Simulation summary

[r²SCAN+D3(BJ)] hafnium trisulfide (P21/m), sheared by +3.6% between the [100] and [010] axes: strain-induced change in total energy = 3.113 meV per atom, σ_shear = 1.359 GPa
[DFT-LDA] Y4Te3S4 (C2/m), +1.2% shear strain between [100] and [010]: strain-induced change in total energy = 0.340 meV per atom, σ_shear = 0.351 GPa
[DFT (PBEsol)] SiSn (P-6m2), (0001)-plane biaxial strain: +1%: strain-induced change in total energy = 2.408 meV per atom, half-trace of the in-plane stress tensor (compression negative) = 1.386 GPa
[HSE12s] HgInPTe (R3m), (10-10)-plane biaxial strain: +1.5%: strain-induced change in total energy = 4.091 meV per atom, half-trace of the in-plane stress tensor (compression negative) = 1.440 GPa
[MACE-MPA-0 (machine-learned potential)] KRb3Pd2H4 (Amm2), uniaxially strained by -0.8% along [010]: strain-induced change in total energy = 0.148 meV per atom, σ (uniaxial, tension positive) = -0.255 GPa
[DFT (r2SCAN)] Ge4SSeTe2 (R3m), (0001)-plane biaxial strain: -1.5%: strain-induced change in total energy = 3.251 meV per atom, half-trace of the in-plane stress tensor (compression negative) = -1.350 GPa
[Vashishta (force field)] WZ indium phosphide, uniaxially strained by -0.8% along [11-20]: strain-induced change in total energy = 0.418 meV per atom, σ (uniaxial, tension positive) = -0.648 GPa
[Tersoff (force field)] beryllium oxide (I4/m), (001)-plane biaxial strain: +4.5%: strain-induced change in total energy = 38.26 meV per atom, half-trace of the in-plane stress tensor (compression negative) = 13.50 GPa